Task: estimate the ωB97M-V//r²SCAN+rVV10 result for the reaction O-Si(nPr)Cl2* + H2O + H2O → O-Si(nPr)Cl(OH)* + HCl + H2O (co-reactant's ligand exchange; following O-H* + Si(nPr)Cl3 → O-Si(nPr)Cl2* + HCl; the grafted Si is bonded to one O of the surface) on α-cristobalite SiO2(101) with 4.9 single silanols per nm² (1.63 nm² cell) (remark: r2SCAN+rVV10 missed its lab check on barriers; a higher saddle may lie on the way; a lower path may exist).
Answer: E_act, greatest rise from an energy minimum to a first-order saddle point 0.96 eV, ETS relative to separated reactants -0.16 eV and reverse activation barrier, largest minimum-to-saddle rise 0.82 eV

Q: What does ωB97M-V//ωB97X-D3(BJ) give for the ligand-exchange pathway from Ta(CH3)3Cl2 + SiCl(CH3)3 to Ta(CH3)2Cl3 + Si(CH3)4 in the gas phase (remark: not checked against measurements)?
A: The H(products) − H(reactants) at 298 K is -39.1 kJ mol⁻¹, the reaction Gibbs free energy (T = 100 °C, p = 1 bar) is -34.3 kJ mol⁻¹, the reaction Gibbs free energy (T = 200 °C, p = 1 bar) is -33.4 kJ mol⁻¹, the reaction Gibbs free energy (T = 300 °C, p = 1 bar) is -32.6 kJ mol⁻¹ and the reaction Gibbs free energy (T = 400 °C, p = 1 bar) is -31.9 kJ mol⁻¹.

Task: estimate the r²SCAN on HSE06 geometries result for the complex formed by a Sc atom occupying a Hf lattice site and Cu at an interstitial site in m-HfO2 (charge -1, spin 1/2, about C1 symmetry, nucleus: Sc with 7 O at 2.11 to 2.31 Å and 1 Cu at 2.58 Å, part of the defect, 2.58 Å from the atom with the most spin) (remark: transition-metal guests' couplings missed their lab check; this charge is never the stable one).
Answer: Fermi contact hyperfine coupling of ⁴⁵Sc -2.41 MHz and axial anisotropic part b of the scandium-45 hyperfine tensor (A∥ = a + 2b) 0.52 MHz

Task: estimate the r²SCAN + T-matrix and Boltzmann transport result for a Cu atom occupying a B lattice site in cubic BN (charge -1, 1 unpaired electron, no free-carrier scattering) (remark: this method missed its lab check on dopants that give free carriers; the defect's scattering is probably a little low; leaves out scattering by the defect's spin or reorientation; rough, as its electronic state depends on the k-points; the force constants are rough).
Answer: phonon thermal conductivity at 300 K and a defect density of 1 × 10¹⁷ cm⁻³ 809 W m-1 K-1, κ_lat(300 K) at a defect concentration of 1×10¹⁸ cm⁻³ 773 W m-1 K-1, lattice heat conductivity for 1 × 10¹⁹ defects per cubic centimeter at 300 K 600 W m-1 K-1 and lattice thermal conductivity at 300 K for a defect concentration of 1 × 10²⁰ cm⁻³ 269 W m-1 K-1

Q: What does r²SCAN+rVV10 + spin-orbit coupling give for N adatom on a freestanding 1T-phase ZrSe2 monolayer (remark: the same atoms are lower as another defect; such values missed their lab check)?
A: The (0/+1) defect level above the top of the valence band is 0.06 eV, the (0/+1) defect level below the bottom of the conduction band is 0.62 eV and the absolute (+1/0) transition level (vacuum level = 0) is -5.77 eV.

Task: estimate the r²SCAN on HSE06 geometries result for the complex formed by substitutional Se and substitutional Se in diamond cubic Si (space group Fd-3m, cubic) (charge +1, spin 1/2, about D3d symmetry, nucleus: Si with 3 Si at 2.32 to 2.35 Å and 1 Se at 2.40 Å, with the most spin, mean of 6 alike) (remark: probably depends on the cell's size; sensitive to the k-mesh; the isotropic part lacks core polarization).
Answer: isotropic part of the ²⁹Si hyperfine tensor -18.6 MHz and anisotropic HF interaction constant b for ²⁹Si (defined by A∥ = a + 2b) -5.85 MHz

Task: estimate the harmonic transition-state theory on rev-vdW-DF2 result for the reaction RuCp(CO)* → Ru(CO)* + (Cp)* on Ru(10-15) (remark: this method missed its lab check on barriers; an adsorbate's ring lies on the surface, and has nearly left its metal).
Answer: base-10 logarithm of the forward reaction rate constant in s⁻¹ at 200 °C 6.1, base-10 logarithm of the forward reaction rate constant in s⁻¹ at 300 °C 7.4 and base-10 logarithm of the forward reaction rate constant in s⁻¹ at 400 °C 8.3

Q: What does r2SCAN meta-GGA give for an O atom (bonded to 1 In and 2 Zn; to 1 In and 3 Zn without the defect; 2.71 Å from the defect) at an O vacancy holding two H (charge 0; as two H on metals; the missing O was bonded to 4 Zn; nearest metals Zn at 1.7 Å, Zn at 2.0 Å, Zn at 2.1 Å, Zn at 2.6 Å and In at 3.1 Å) in amorphous indium-zinc oxide (1:5 In:Zn) (remark: not checked against measurements; a learned potential made the glass; with the core hole its sign may differ)?
A: The initial-state O 1s core-level shift (CLS) from the mean O binding energy in the defect-free film is -0.14 eV and the ΔEB(O 1s, initial state) with respect to the same site in the defect-free cell is -0.11 eV.

Q: What does r²SCAN+rVV10//rev-vdW-DF2 give for SiH3CH3* ⟶ CH3* + SiH3* on Ni/Si-terminated NiSi(111) with an iPr-amd areal density of 1.3 per nm² (1.54 nm² cell, iPr-amd: N,N'-diisopropylacetamidinate) (remark: the same calculation in rev-vdW-DF2 missed its lab check on clean surfaces' barriers; an adsorbed state may be short-lived; only an estimate, as no saddle converged)?
A: The energy barrier for the surface reaction from the adsorbed initial state is 1.08 eV.

Q: What does r²SCAN+rVV10 give for an isolated Nb adatom on single-layer MoSe2?
A: The distance to the closest Se atom at the energetically most favorable site is 2.50 Å, the adatom height at the lowest-energy site, relative to the outermost atom of the clean surface is 1.51 Å, the net atomic charge from Bader analysis at the most stable site is 0.92 e and the magnitude of the adatom's Hirshfeld magnetic moment (spin only) at the lowest-energy site is 2.81 μB.

Task: estimate the ωB97M-V/SMD//B3LYP-D4 result for HCl-assisted aqueous H2O2 oxidation of Si-H in the Si(SiH3)2F-H model cluster of silicon (3 further explicit waters, etchant at 1 mol/L, its parts already together, multistep oxidation) (remark: this method missed its lab check; in ωB97M-V/SMD it lies below a neighboring minimum, so is no barrier from that side).
Answer: ΔG at 25 °C from the separated reactants to the first transition state (Si–O bond formation with hydrogen transfer) 60.2 kJ mol⁻¹

Task: estimate the r²SCAN+rVV10 + transition-state theory with a kT/h prefactor result for an O3≡Si• dangling bond near the SiO2/Si(110) interface (4.3 Å into the amorphous SiO2 from interface 2, total charge 0, reaction: Si-H + H2O → Si-OH + H2) (remark: one path at one site in one model; may include a change elsewhere in the stack; the reactants have a lower arrangement; not checked against measurements).
Answer: log10(kf/s⁻¹) with zero-point energy correction at 125 °C 4.0 and log10(kf/s⁻¹) with zero-point energy correction at 400 °C 7.9

Q: What does HSE06 on r²SCAN geometries give for MgZnO2 (Pmc21) with W on 6.25% of the Mg sites (1.3×10²¹ cm⁻³) (ordered alloy, periodic array of neutral dopants, at the undoped r2SCAN lattice, site symmetry m, no spin-orbit coupling) (remark: not checked against measurements; another form is close in energy, and other methods may prefer it)?
A: The VBM energy of the doped crystal relative to the pristine VBM, after alignment at the host cores is -0.041 eV, the band-unfolding weight of the VBM state is 87 %, the W character of the VBM is 0.1 % and the minority-spin VBM minus majority-spin VBM is 0.005 eV.

Q: What does ωB97M-V/SMD//B3LYP-D4 with no outer waters give for the aqueous equilibrium [Pt(SO4)(H2O)3] + SO4²⁻ ⇌ [Pt(SO4)2(H2O)2]²⁻ + H2O (ligand, in any protonation state: sulfate) (remark: this method missed its lab check; the method's mean absolute error on like measurements is 9.3 log units)?
A: The log10 of the complex formation constant at 25 °C is 10.4 and the standard Gibbs free energy change for the reaction at 25 °C is -59.6 kJ mol⁻¹.

Q: What does r²SCAN+rVV10 give for the etch step *TiF + *O + HF(g) + H2O(g) → *TiF-F + *O-H + H2O(g) (HF splitting its H-F bond over TiF and O, with H2O as the proton's relay) on fluorinated rutile TiO2(110), with 5.2 terminal F and 5.2 bridging F per nm² (1.15 nm² cell) (remark: not checked against measurements; a higher saddle may lie on the way; sensitive to the slab's thickness; the product is barely a minimum; the saddle covers only a later part of the step; the saddle covers only part of the step; the surface is metastable, as it has a lower form)?
A: The activation energy of the reverse reaction, measured from the adsorbed products is 0.01 eV.

Task: estimate the r²SCAN+rVV10 result for magnesium- and zirconium-codoped wurtzite AlN, with 8.33% and 8.33% of cation sites occupied, respectively ((0001) film at +3% biaxial strain, one quasi-random Al40Mg4Zr4N48 cell, lowest unconstrained path found for polarization reversal in 48 formula units) (remark: not checked against measurements).
Answer: activation barrier for ferroelectric switching 63.8 meV per formula unit

Q: What does r²SCAN with HSE06 band edges give for a Cu atom occupying a Ga lattice site in luzonite Ga3AlAs4 (space group P-43m, cubic) (an ordered alloy) (remark: this method missed its lab check)?
A: The highest stable charge q is 0.00 e and the lowest value of q among the stable charge states is -2 e.

Task: estimate the r²SCAN on HSE06 geometries result for Te on As's site next to a vacancy of Ga in zinc-blende GaAs (space group F-43m) (charge -1, spin 1/2, about Cs symmetry, nucleus: As with 4 Ga at 2.45 to 2.47 Å, 4.05 Å from the atom with the most spin) (remark: sensitive to the k-mesh).
Answer: net spin within the atom's Voronoi cell 0.037 electrons

Task: estimate the RPBE//rev-vdW-DF2 result for the reaction cyclo[C(CH3)CH2CH2CHCH]* → MeCpH* + H* on Si-terminated HfSi(210) (axes b < c < a) (MeCpH: 1-methylcyclopentadiene) (remark: not checked against measurements).
Answer: ΔE of reaction with adsorbates at infinite separation 0.27 eV

Q: What does RPBE on rescaled rev-vdW-DF2 geometries give for Ni(111) (FM state) with Mg on one Ni site 2.0 Å deep (remark: the same calculation in rev-vdW-DF2 missed its lab check on pure metals)?
A: The E_sub (Mg from Mg(s), Ni to FM Ni(s)) is -0.21 eV and the segregation energy ΔE_seg referenced to a like site 4.0 Å beneath the surface (negative values favour this site) is -0.14 eV.

Task: estimate the r2SCAN meta-GGA result for boron- and gadolinium-codoped wurtzite AlN, with 4.17% and 4.17% of cation sites occupied, respectively (stress-free, one quasi-random Al44B2Gd2N48 cell, uniform polarization reversal through the layered hexagonal structure) (remark: not checked against measurements).
Answer: activation barrier for ferroelectric switching 281.9 meV per formula unit and E_reversed − E_initial (dopants fixed in place) -7.9 meV per formula unit

Task: estimate the PBEsol on r²SCAN geometries result for Be diffusing by the vacancy mechanism in OsAl (space group Pm-3m, cubic) (on Os's site, paired with a vacancy of Os) (remark: the same calculation in r2SCAN missed its lab check; an upper bound).
Answer: Q at fixed vacancy concentration 2.63 eV

Task: estimate the LAK on r²SCAN geometries result for a Zn atom (bonded to 5 O at 2.00 to 2.11 Å) in amorphous gallium-zinc oxide (1:5 Ga:Zn) (defect-free, quenched sample 3) (remark: such values missed their lab check; a learned potential made the glass).
Answer: C_Q (e²qQ/h) of ⁶⁷Zn 11.0 MHz

Task: estimate the r²SCAN+rVV10 result for the removal of one surface atom as NO(g) on O-covered ZrN(100) at a coverage of 14.3 O atoms/nm², starting from the clean surface (0.84 nm² cell) (remark: not checked against measurements; a rebuilt layer, which a real surface needn't reach; an upper bound; the slab may be too thin).
Answer: lowest-energy removal cost among the sites examined, any ligands taken off the surface 7.16 eV

Task: estimate the r²SCAN+rVV10 result for a Mn atom occupying a Cd lattice site in zinc-blende CdTe.
Answer: closest manganese–tellurium distance, charge state 0 2.74 Å and magnitude of the Mn displacement from its lattice site for defect charge 0 0.05 Å

Task: estimate the transition-state theory on RPBE//r²SCAN+rVV10 result for the reaction SiH(NMe2)3 → SiH(NMe2)2* + NMe2* (dissociative adsorption) on bare a-InGaZnO4 (1.16 nm² cell) (remark: r2SCAN+rVV10 missed its lab check on barriers; a higher saddle may lie on the way; one patch of a glass that a learned potential made).
Answer: base-10 log of the elementary-step rate constant, in s⁻¹, from the adsorbed initial state at 100 °C -2.8, base-10 log of the elementary-step rate constant, in s⁻¹, from the adsorbed initial state at 200 °C 0.5, base-10 log of the elementary-step rate constant, in s⁻¹, from the adsorbed initial state at 300 °C 2.6 and base-10 log of the elementary-step rate constant, in s⁻¹, from the adsorbed initial state at 400 °C 4.1

Q: What does r²SCAN+rVV10 give for polar orthorhombic (Pca21) HfO2 with Ca on 6.25% of the cation sites and Ta on 12.5% of the cation sites (stress-free, one quasi-random Hf26Ta4Ca2O64 cell, uniform polarization reversal with oxygen crossing the cation planes, through Pbcm) (remark: this method missed its lab check; real films switch at far lower fields)?
A: The forward intrinsic coercive field (maximum-slope estimate from the switching path) is 18.5 MV/cm and the intrinsic coercive field from the maximum slope of the switching path, backward is 21.1 MV/cm.

Q: What does HISS give for a Si vacancy with added 4 H near the interface of HfO2/SiO2 on Si0.75Ge0.25(001) strained to Si (3.1 Å into the Si0.75Ge0.25 from interface 1, the upper (001) face of Si0.75Ge0.25 against SiO2) (remark: one site in one model; the defect moves or rebonds away from this site; not checked against measurements)?
A: The binding energy relative to 4 free H atoms (positive if bound), Fermi level at the CBM of Si0.75Ge0.25 is 12.03 eV.

Task: estimate the PBEsol ΔSCF on HSE06 geometries result for a Hf atom (bonded to 6 O at 2.04 to 2.17 Å; 2.2 Å from the defect's centre; 6.2 Å into the monoclinic HfO2 from the other interface) at an O vacancy (charge +1; spin moment 1 μB; 5.9 Å into the monoclinic HfO2 from the interface) in a stack of monoclinic HfO2(001) on amorphous SiO2 (remark: atoms' shifts narrowly missed their lab check; one small model of the interface; the mean of any spin-split line; includes a move of the unpaired electrons, which photoemission may not show; the frozen core made Hf's shifts 21% too large in test molecules).
Answer: shift in the hafnium 4f binding energy from its average in the interior of the monoclinic HfO2 in the structure without the defect 0.07 eV

Q: What does G0W0@ωB97X-D3(BJ)//ωB97X-D3(BJ) give for gaseous SnMe3(NSi2H6) (name: (disilylamido)trimethyltin) (remark: not checked against measurements)?
A: The ionisation energy of occupied level 14, counted from the highest, degenerate levels grouped is 18.1 eV, the ionisation energy of occupied level 15, counted from the highest, degenerate levels grouped is 22.2 eV, the ionisation energy of occupied level 16, counted from the highest, degenerate levels grouped is 22.6 eV and the ionisation energy of occupied level 17, counted from the highest, degenerate levels grouped is 25.1 eV.

Q: What does ωB97M-V/C-PCM//B3LYP-D4 give for the H3PO4-assisted hydrolysis of the Si-O bond of SiF3-OH in aqueous solution (3 further explicit waters, etchant at 1 mol/L, an alternative to the lowest path found, associative path) (remark: this method missed its lab check; a structure keeps a stray imaginary mode)?
A: The Δ‡G at 25 °C (greatest increase from the reactants or any preceding local minimum) is 54.1 kJ mol⁻¹.

Task: estimate the DFT (PBEsol) result for Co (space group P63/mmc, hexagonal) (in shear on (0001) along [2-1-10], other stresses relaxed).
Answer: shear component of the Cauchy stress at an imposed shear strain of 1.4% 1.58 GPa, shear component of the Cauchy stress at an imposed shear strain of 3.5% 3.87 GPa, shear component of the Cauchy stress at an imposed shear strain of 7% 7.15 GPa and shear component of the Cauchy stress at an imposed shear strain of 10.5% 9.41 GPa